Computed values

[HSE12s] SrIrCuZn (R3m, no. 160), neutral copper-on-zinc antisite, 32 atoms per supercell: density of states within about 0.4 eV of the Fermi energy = 0.344 states/eV per atom
[r²SCAN] YScB4 (P6/mmm, no. 191), calcium incorporated on the yttrium sublattice, site fraction 1/9: a = 3.213 Å, cell parameter along the c axis = 7.422 Å, average of the 12 shortest interatomic distances from the doping site = 2.724 Å, ΔV/V (per-atom volumes) = -0.030 %
[LDA] Zr2B (R3m), (11-20) surface, 9.5 Å film (remark: doubtful: it includes the strain energy of another functional's geometry): surface energy per unit area = 2.33 J/m^2
[GGA-PBEsol] CaCo2P2 (P4/nmm, no. 129), (100)-oriented surface, slab thickness = 7.7 Å: average nearest-neighbor distance = 2.318 Å, film thickness (nucleus to nucleus) = 6.128 Å, separation of the closest pair of atoms = 2.146 Å
[r2SCAN+rVV10] rock-salt tin selenide, iron incorporated on the tin sublattice, site fraction 1/16 (remark: doubtful: the cells may differ in a second way, such as a distortion that only some of them made, so their differences needn't come from the stated change): energy of substitution = 1.19 eV
[HSE06] Sc5Al3N8 (P4mm, no. 99): E_form = -1.70 eV per atom
[HISS] magnesium cyanamide (I-42d, no. 122), (110)-oriented surface, slab thickness = 15.8 Å (remark: doubtful: the cells may differ in a second way, such as a distortion that only some of them made, so their differences needn't come from the stated change): calculated lowest direct band-gap energy E_dir = 6.002 eV
[r2SCAN+D3(BJ)] RhTeBr (P21/m, no. 11): E_form = -0.59 eV per atom
[LDA] NiAg3Cu2Al8 (Pm, no. 6) (remark: doubtful: it includes the strain energy of another functional's geometry): E_form = -0.12 eV per atom
[GGA-PBEsol] Ga8P5As3 (P1, no. 1), neutral vacancy on the gallium sublattice (site 1 of 8), 32-atom supercell, elemental reference states: defect formation energy = 4.10 eV
[r²SCAN] Co5PdHfGe4 (Amm2, no. 38): mean bond length at the Pd site for 11-fold coordination = 2.647 Å
[MACE-MPA-0 (machine-learned potential)] In4Ga3AlSb8 (Cm), Si substituting for Ga (site 2 of 3), 1 in 6: energy of substitution = 1.12 eV
[r²SCAN] Ru2IrCo3 (Amm2, no. 38), indium incorporated on the ruthenium sublattice (site 1 of 2), site fraction 1/12: density of states within about 0.4 eV of the Fermi energy = 1.120 states/eV per atom, spin polarization near EF = 0.02 %, total spin moment ms of the cell = 34.53 μ_B, largest local magnetic moment (spin contribution) = 1.888 μ_B
[r2SCAN+D3(BJ)] Sr6GeN2 (C2/m, no. 12), (010)-oriented surface, slab thickness = 7.9 Å: surface energy per unit area = 0.55 J/m^2
[r²SCAN] Y5Rh2Pd (Fmmm, no. 69), neutral yttrium-on-rhodium antisite, 32 atoms per supercell: density of states within about 0.4 eV of the Fermi energy = 0.937 states/eV per atom
[GGA-PBEsol] Ti3VO6 (Pm, no. 6), neutral vacancy on the oxygen sublattice (site 5 of 6), 30 atoms per supercell: average outward breathing displacement of the defect's nearest neighbours = 0.054 Å, maximum host-atom displacement = 0.176 Å
[GGA-PBEsol] Mn3CuAl4 (P4/mmm), Cd substituting for Mn (site 2 of 2), 1 in 12: a = 2.772 Å, cell parameter along the c axis = 13.57 Å, average of the 12 shortest interatomic distances from the doping site = 2.733 Å, ΔV/V (per-atom volumes) = 2.257 %
[rMS-RPBEl] Li2TeS3 (P21/c, no. 14), (001)-oriented surface, slab thickness = 11.5 Å: E_vac − E_CBM = 4.23 eV
[r2SCAN+D3(BJ)] InGaAlTe3 (Cm, no. 8): calculated band gap = 1.44 eV
[GW (G0W0@PBEsol)] CdZn2Te3 (C2221, no. 20): calculated width of the largest electronic gap close to EF = 1.785 eV, calculated highest occupied to lowest unoccupied eigenvalue gap = 1.785 eV
[GGA-PBEsol] Y2PdAuAl4 (Amm2, no. 38), neutral yttrium-on-aluminum antisite (5-fold site), 32 atoms per supercell: density of states within about 0.4 eV of the Fermi energy = 0.383 states/eV per atom
[GGA-PBEsol] CsMnBiCl6 (P312, no. 149), (11-20)-oriented surface, slab thickness = 10.2 Å: largest local magnetic moment (spin contribution) = 4.382 μ_B
[r2SCAN+rVV10] CoPdZn6 (P4/mmm, no. 123), iron incorporated on the palladium sublattice, site fraction 1/4: energy of substitution = 1.09 eV
[GGA-PBEsol] PbRu2ZrO6 (R3, no. 146), silver incorporated on the lead sublattice, site fraction 1/4: density of states within about 0.4 eV of the Fermi energy = 0.612 states/eV per atom, spin polarization near EF = -26.98 %, total spin moment ms of the cell = 8.068 μ_B, largest local magnetic moment (spin contribution) = 0.652 μ_B